Simulation summary

Task: estimate the harmonic transition-state theory on optB88-vdW//rev-vdW-DF2 result for the reaction Al(CH3)3* → Al(CH3)2* + CH3* on Rh(211) precovered with 7.5 CH3 per nm² (1.07 nm² cell) (remark: the same calculation in rev-vdW-DF2 missed its lab check on clean surfaces' barriers; the layer rearranges into a higher form than its reference, and a lower one may exist; may be too fast, as any rise to the separated fragments isn't counted).
Answer: decadic logarithm of the reactive sticking coefficient at 300 °C in the absence of blocking by the layer -13.5

Q: What does RPBE give for a single Cu adatom on two layers of pseudomorphic Cu on Mo(110) (remark: not checked against measurements; the search for paths was incomplete; a lower route may have been missed; it may sink or react before it hops; the adatom is partly embedded, or the surface buckles under it; the added element's arrangement is assumed)?
A: The adatom migration barrier for hopping in the most favorable direction is 0.163 eV, the surface migration energy by the hopping mechanism, second easiest direction is 0.164 eV and the Ea (exchange mechanism, adatom with surface atom) is 0.146 eV.

Q: What does ωB97X-V give for the post-reaction complex of the ligand exchange WH₂Cl₄ + SiH₄ → WH₃Cl₃ + SiH₃Cl in the gas phase (2S+1 = 1)?
A: The W–Cl distance (bond broken in the reaction) is 3.86 Å, the MBO of the W–Cl bond that breaks in the reaction is 0.05, the Si–H distance (bond broken in the reaction) is 3.22 Å, the MBO of the Si–H bond that breaks in the reaction is 0.00, the r(W–H) for the bond made in the reaction is 1.66 Å and the bond order (Mayer) of the W–H bond formed on going from reactants to products is 0.90.

Q: What does DD-PBE0 on HSE06 geometries give for a substitutional Au dopant in cubic diamond (C) (charge 0, spin 3/2, about Td symmetry, nucleus: C with 4 C at 1.52 to 1.55 Å, 3.94 Å from the atom with the most spin, mean of 12 alike)?
A: The A_iso(¹³C) is 11.6 MHz, the b(¹³C) (where A∥ = a + 2b) is 1.40 MHz and the atomic spin population (Voronoi partitioning) is 0.032 electrons.

Task: estimate the r2SCAN on HSE06 geometries result for a pair made of a substitutional Sn impurity at the Si site and a substitutional Hf impurity at the Si site in α-quartz O₂Si (space group No. 154) (charge -1, spin 1/2, about C1 symmetry, nucleus: O with 1 Hf at 1.87 Å and 1 Sn at 1.99 Å, 1.99 Å from the atom with the most spin) (remark: a lower, rearranged state exists; in a test radical the isotropic part was over 25% off the all-electron value).
Answer: Fermi contact hyperfine coupling a_iso of ¹⁷O -12.0 MHz and anisotropic part b of the ¹⁷O hyperfine interaction (A∥ = a_iso + 2b) -2.14 MHz

Task: estimate the PBEsol on r2SCAN geometries result for an interstitial Mg atom in AlCV₂ (space group No. 194) (remark: not checked against measurements; it pushes an atom of Al off its site).
Answer: dissolution energy of Mg, referenced to bulk Mg 4.64 eV

Task: estimate the r2SCAN meta-GGA result for a pair made of an O monovacancy and a substitutional C impurity at the O site in alpha-Al₂O₃ (total magnetic moment 0 μB for q = +2 and 1 μB for q = +1, metastable configuration at q = +2) (remark: a lower electronic state was found; one vibration describes it poorly; such values missed their lab check).
Answer: SHR in charge state +2, from the geometry of charge state +1 31, effective vibrational quantum ħΩ at charge +2 along the generalized coordinate Q between charge states +2 and +1 30 meV, SHR in charge state +1, from the geometry of charge state +2 60 and effective vibrational quantum ħΩ at charge +1 along the generalized coordinate Q between charge states +2 and +1 49 meV

Task: estimate the binary-encounter-Bethe (BEB) theory on G0W0 levels//ωB97X-D3(BJ) result for gaseous IBr (name: iodine monobromide) (remark: not checked against measurements).
Answer: electron-impact total ionization cross section (TICS) at 10 eV 0.0210 Å², electron-impact total ionization cross section (TICS) at 12 eV 0.786 Å², electron-impact total ionization cross section (TICS) at 15 eV 2.58 Å², electron-impact total ionization cross section (TICS) at 20 eV 5.12 Å², electron-impact total ionization cross section (TICS) at 30 eV 8.01 Å² and electron-impact total ionization cross section (TICS) at 50 eV 9.67 Å²

Task: estimate the PBE0-D3(BJ)/SMD//B3LYP-D4 with 12 explicit outer waters result for the aqueous equilibrium [Mo(H2O)6]³⁺ + HPO4²⁻ ⇌ [Mo(HPO4)(H2O)5]⁺ + H2O (ligand, in any protonation state: phosphate) (remark: the same calculation in ωB97M-V/SMD missed its lab check; the method's mean absolute error on like measurements is 3.3 log units).
Answer: base-10 logarithm of the binding constant K at 25 °C 8.1

Q: What does r2SCAN meta-GGA give for an O atom (bonded to 4 Zn; 3.94 Å from the defect) at interstitial H (charge +1; as a hydroxyl; nearest metals Zn at 2.4 Å, In at 2.6 Å, In at 2.7 Å, Zn at 2.9 Å and Zn at 3.0 Å) in amorphous InGaZnO_x (In/Ga/Zn molar ratio 1/1/2) (remark: such values missed their lab check; a learned potential made the glass)?
A: The ¹⁷O C_Q is 3.33 MHz and the electric field gradient asymmetry parameter is 0.54.

Task: estimate the DFT-LDA result for polar orthorhombic (Pca21) HfO2 with C on 1.56% of the anion sites and compensating vacancies on 1.56% of the O sites (stress-free, Hf32CO62 cell, uniform polarization reversal with the polar and spacer layers swapping roles) (remark: not checked against measurements).
Answer: end-point energy difference of the switching path (final minus initial) at fixed dopant arrangement 15.0 meV per formula unit and spontaneous polarisation along c, taken as half the switched charge 52.2 μC/cm2

Task: estimate the GGA-PBEsol result for diffusion of Re in bulk bcc W (remark: the same calculation in r2SCAN missed its lab check).
Answer: energy difference between substitutional Re and the most stable state of Re there 0.00 eV and energy of the Re–vacancy complex on W sites above the most stable Re configuration there 3.18 eV

Q: What does r2SCAN+rVV10 give for the band of the bend of OH bonded to Al and Zn (mixed with the bend of OH bonded to two Zn; the higher in wavenumber of 2 such; one mode per cell) at the reacting site after the step O-AlCl2* + H2O → O-AlCl(OH)* + HCl (earlier: AlCl3 monomer binds at O-H and loses Cl as HCl) on amorphous InGaZnO₄ slab bearing 6.9 OH per square nanometer of surface (slab model with a cell area of 1.2 nm²) (remark: not checked against measurements; one small patch, and a learned potential made the glass; noisy force constants; the product may have lower forms)?
A: The IR intensity per cell with the field normal to the surface is 20 km/mol.

Task: estimate the r2SCAN on HSE06 geometries result for a pair made of a N monovacancy and a substitutional Ge impurity at the Ga site in hexagonal GaN (charge +1, spin 1/2, about C3v symmetry, nucleus: Ga with 4 N at 1.94 to 1.97 Å, 3.23 Å from the atom with the most spin, mean of 3 alike).
Answer: ⁶⁹Ga quadrupole coupling constant 11.3 MHz and atomic spin population (Voronoi partitioning) 0.008 electrons

Q: What does r2SCAN on HSE06 geometries give for a pair made of a substitutional Y impurity at the Al site and a substitutional Ca impurity at the Al site in wurtzite AlN (charge +1, spin 1, about Cs symmetry, nucleus: Al with 4 N at 1.86 to 1.90 Å, 1.9 Å from the atom with the most spin, mean of 2 alike)?
A: The ²⁷Al CQ is 5.90 MHz and the atomic spin population (Voronoi partitioning) is -0.006 electrons.

Task: estimate the TASK result for a regular As-As bond with added Cl near the interface of Al₂O₃ on As-terminated In₀.₅Ga₀.₅As(001) (top interface Al₂O₃/In₀.₅Ga₀.₅As(001) with As termination, no. 1, 1.2 Å on the In₀.₅Ga₀.₅As side) (remark: one site in one model; shallow levels aren't counted; the passivant doesn't stay bonded at the defect; includes a wider rearrangement of the stack).
Answer: equilibrium trap charge state with the Fermi level at Ev of In₀.₅Ga₀.₅As 0.00 e and charge state with the lowest formation energy for EF at the CBM of In₀.₅Ga₀.₅As -1 e

Q: What does r2SCAN+rVV10 give for the removal of one surface atom as YBr3(g) on bixbyite-type Y₂O₃(111) with 3.1 HBr per nm² adsorbed on the clean surface (in-plane supercell area: 1.94 nm2) (remark: not checked against measurements; a rebuilt layer, which a real surface needn't reach; an upper bound)?
A: The E_removal (easiest site found, any ligands from the surface) is 7.95 eV.

Q: What does one-shot HSE06 on r2SCAN+rVV10 orbitals and geometries give for an unsupported 6-cation-layer (010) slab cleaved from ferroelectric o-HfO₂ (Pca21) (polar axis c, 2×1 cell, bare, doped with 1 Si for Hf per 53 Å² cell, dopants in the outermost cation layer at the face with the higher vacuum level before doping) (remark: not checked against measurements)?
A: The energy to dissolve Si, consuming low cristobalite and producing monoclinic HfO₂ is -0.289 eV per Si.

Q: What does r2SCAN ΔSCF give for an O atom (neighbours Zn at 1.84 Å (which has 4 O), Ga at 1.96 Å (4 O), In at 2.11 Å (5 O), Zn at 2.16 Å (5 O); 2.35 Å from the defect) at interstitial H (charge -1; as H on metal; nearest metals Ga at 1.8 Å, In at 2.1 Å, Ga at 2.5 Å, Zn at 2.6 Å and Ga at 2.6 Å) in amorphous InGaZnO_x (In/Ga/Zn molar ratio 1/3/2) (remark: not checked against measurements; a learned potential made the glass; usually not the lowest form at this charge; without the cell's charged background, about 0.2 eV higher per unit of positive charge)?
A: The O 1s XPS binding energy shift vs. the mean over O atoms in the defect-free film is -0.69 eV.

Task: estimate the binary-encounter-Bethe (BEB) theory on G0W0 levels//ωB97X-D3(BJ) result for gaseous GaMe(OMe) (name: methoxo(methyl)gallium) (remark: this method missed its lab check).
Answer: maximum total electron ionization cross section σ_max 11.6 Å²

Task: estimate the r2SCAN meta-GGA result for an In atom (bonded to 6 O; 3.71 Å from the defect) at interstitial H (charge +1; as a hydroxyl; nearest metals Ga at 2.3 Å, In at 2.4 Å, In at 2.6 Å, Ga at 2.7 Å and In at 2.9 Å) in amorphous In-Ga oxide (In:Ga = 1:2) (remark: such values missed their lab check, which had only other elements; a learned potential made the glass).
Answer: C_Q(¹¹⁵In) 192 MHz and electric field gradient asymmetry parameter 0.53

Task: estimate the r2SCAN ΔSCF on r2SCAN+rVV10 geometries result for an O atom (in O2; bonded to O, and to Ge of the surface; one of 2 alike) of reacted O2 (inserted into a surface Ge-Ge bond) on H-terminated Ge(100)-(2×1) (one H per dimer atom) (surface concentration Γ = 0.78 nm⁻²) (remark: not checked against measurements; other products may be lower).
Answer: initial-state O 1s chemical shift referenced to O bonded to 2 H atoms in the free H₂O molecule 1.00 eV

Q: What does rev-vdW-DF2//r2SCAN+rVV10 give for the reaction Zn* + 2 F* + 2 Hacnac(g) → Zn vacancy + Zn(acnac)2(g) + 2 HF(g) (acnac = 4-iminopent-2-en-2-olate) at a top Zn atom (originally bonded to 5 F) on ZnF2(110) (1.65 nm² cell) (remark: r2SCAN+rVV10 missed its lab check on which materials etch)?
A: The energy of the overall reaction per atom removed is 2.40 eV.

Task: estimate the r2SCAN+rVV10 result for the etch step (*N)(*O)2SiF + HF(g) + NH3(g) → (*N)(*O)SiF2 + *OH + NH3(g) (HF breaking the Si-O back bond, with NH3 as the proton's relay) on a-Si₂N₂O (1.7 NH₂ nm⁻², 3.4 OH nm⁻², 3.4 NH nm⁻²) (Si bound before reaction to one F (1.59 Å), two O (1.62 and 1.62 Å) and one N (1.70 Å), of which the 1.62 Å bond breaks, 1.18 nm² in-plane cell) (remark: not checked against measurements; a proton is already shared or passed in the adsorbed state; one patch of a glass that a learned potential made; one site of one small amorphous model; the surface is metastable, as it has a lower form).
Answer: E_coads (both molecules before reaction, negative when bound) -1.73 eV

Task: estimate the ωB97M-V//r2SCAN+rVV10 result for SiMe3(NHSiMe3) adsorbed on fluorinated bixbyite In2O3(111), with 3.4 bridging F per nm² (coverage 0.56 per nm², intact) (remark: not checked against measurements).
Answer: adsorbate binding energy Eb (more negative = stronger binding) -1.20 eV

Q: What does transition-state theory with Eckart tunneling on r2SCAN-D4//ωB97X-D3(BJ) give for the gas-phase reaction HfCpCl3 + cyclo[CH2SiH2CH2SiH2] → Hf(CH2SiH2CH2SiH2(cyclo[CHCHCHCHCH]))Cl3 (second reactant: a molecular model of a carbosilane ring of two Si; surface modeled: a low-k organosilicate) (remark: not checked against measurements; another of the model's groups binds in the highest saddle, which may lie too low)?
A: The log10(k∞/cm³ molecule⁻¹ s⁻¹) at 100 °C is -43.3, the log10(k∞/cm³ molecule⁻¹ s⁻¹) at 200 °C is -37.6, the log10(k∞/cm³ molecule⁻¹ s⁻¹) at 300 °C is -33.8 and the log10(k∞/cm³ molecule⁻¹ s⁻¹) at 400 °C is -31.2.

Task: estimate the LC-ωPBE-D3(BJ)/SMD//B3LYP-D4 result for Si–Si bond scission in SiH₂F-SiH₃ (Si cluster model) by aqueous F⁻ in the presence of NH₄⁺ (1 M pre-complexed etchant, +3 explicit H2O, associative route) (remark: this method missed its lab check; the change with temperature is unreliable).
Answer: log10 of the Eyring rate constant per bond (s⁻¹) at 80 °C and 1 M preassociated etchant -0.3

Q: What does HSE06 on r2SCAN geometries give for an O atom (bonded to 4 In at 2.05 to 2.22 Å) in amorphous InGaZnO_x (In/Ga/Zn molar ratio 3/1/1) (defect-free, melt-quenched sample 7) (remark: such values missed their lab check; a learned potential made the glass)?
A: The ¹⁷O C_Q is -2.57 MHz.

Task: estimate the harmonic transition-state theory on RPBE//rev-vdW-DF2 result for the reaction cyclo[C(CH₃)(SiH₃)CHCHCHCH]* → cyclo[C(CH₃)(SiH₂)CHCHCHCH]* + H* on Si-terminated ZrSi₂(021) (axes c < a < b) (remark: the reactant is unbound in this method, so this means little).
Answer: log10(kf/s⁻¹) at 200 °C 11.6, log10(kf/s⁻¹) at 300 °C 11.9 and log10(kf/s⁻¹) at 400 °C 12.1

Q: What does LAK with a full core hole on r2SCAN geometries give for an O atom (neighbours Ga at 1.80 Å (which has 4 O), Zn at 1.94 Å (4 O), Zn at 1.99 Å (4 O)) in amorphous InGaZnO_x (In/Ga/Zn molar ratio 1/3/6) (pristine structure from quench run 7, 1 eV line broadening, absolute energy scale set by the measured peak of ZnO) (remark: such values missed their lab check; a learned potential made the glass)?
A: The E_onset (O K-edge, σ = 0.25 Mb) is 532.08 eV, the spectral centroid Ec of the oxygen K-edge absorption in the range 528 to 548 eV is 538.66 eV, the O K-edge XAS peak position (1st of 2 peaks) is 537.2 eV and the energy of the 2nd of 2 peaks in the O K-edge XANES is 546.1 eV.

Q: What does DFT-LDA give for lanthanum-doped ZrO₂ in the polar Pca2_1 phase, La on 6.25% of cation sites with compensating V_O on 1.56% of O sites ((111) film, biaxial strain ε = +1%, one Zr₃₀La₂O₆₃ quasirandom cell, lowest-lying unconstrained +P to −P path found, 32 f.u.) (remark: not checked against measurements)?
A: The switching barrier Eb is 33.9 meV per formula unit.

Q: What does HSE06-D3(BJ)//r2SCAN+rVV10 give for the reaction Mg* + 2 HCl(g) + en(g) → Mg vacancy holding 2 H + MgCl2(en)(g) (en = ethylenediamine) at a top Mg atom (originally bonded to 5 O) on unpassivated MgO(100) surface (in-plane supercell area: 1.41 nm2) (remark: not checked against measurements)?
A: The energy of the overall reaction per atom removed is -0.99 eV.